DFT results

According to r²SCAN, a stack of monoclinic HfO2(010) between Pt(111) electrodes (interface 2) (remark: one small model of the interface; the same calculation in HSE06 failed its lab check) has a metal/oxide electron barrier height of 2.11 eV.

At the GGA-PBEsol level, a TiN-electrode MIM stack, TiN(001)/a-Ta2O5/TiN(001) (interface 1) (remark: one small model of the interface; the same calculation in HSE06 failed its lab check) shows a metal/oxide electron barrier height of 0.34 eV.

According to GGA-PBEsol, a metal–insulator–metal stack of a-SiO2 between Ru(0001) electrodes, with 1.1 more O atoms per nm² (interface 2) (remark: one small model of the interface; the same calculation in HSE06 failed its lab check) has a metal/oxide electron barrier height of 2.64 eV.

At the HSE06 level, a stack of amorphous Al2O3 between Ru(0001) electrodes (interface 1) (remark: one small model of the interface; run without spin; this method failed its lab check) shows a metal/oxide electron barrier height of 2.42 eV.

According to LAK, a TiN-electrode MIM stack, TiN(001)/a-HfO2/TiN(001) (interface 1) (remark: one small model of the interface; the same calculation in HSE06 failed its lab check) has a metal/oxide electron barrier height of 1.04 eV.

According to GGA-PBEsol, a stack of amorphous Al2O3 between TaN(001) electrodes with 4.8 more O per nm² (interface 1) (remark: one small model of the interface; the same calculation in HSE06 failed its lab check) has a metal/oxide electron barrier height of 0.76 eV.

According to GGA-PBEsol, a stack of monoclinic ZrO2(010) between TiN(001) electrodes with 5.5 more O per nm² (interface 1) (remark: one small model of the interface; the same calculation in HSE06 failed its lab check) has a metal/oxide electron barrier height of 1.18 eV.

At the HSE06 level, a Ti3AlC-electrode MIM stack, Ti3AlC(001)/a-HfO2/Ti3AlC(001) (interface 1) (remark: one small model of the interface; run without spin; this method failed its lab check) shows a metal/oxide electron barrier height of 1.19 eV.

According to LAK, a stack of orthorhombic Hf0.5Zr0.5O2 between W(001) electrodes (interface 1) (remark: one small model of the interface; the same calculation in HSE06 failed its lab check) has a metal/oxide electron barrier height of 0.78 eV.

According to GGA-PBEsol, a stack of monoclinic HfO2(010) between W(110) electrodes (interface 2) (remark: one small model of the interface; the same calculation in HSE06 failed its lab check) has a metal/oxide electron barrier height of 1.17 eV.

According to LAK, a stack of monoclinic HfO2(001) between TaN(001) electrodes (interface 2) (remark: one small model of the interface; the same calculation in HSE06 failed its lab check) has a metal/oxide electron barrier height of 0.48 eV.

At the r²SCAN level, a Pt/a-Al2O3/Pt metal–insulator–metal (MIM) stack with (111) electrode faces (interface 1) (remark: one small model of the interface; the same calculation in HSE06 failed its lab check) shows a metal/oxide electron barrier height of 2.67 eV.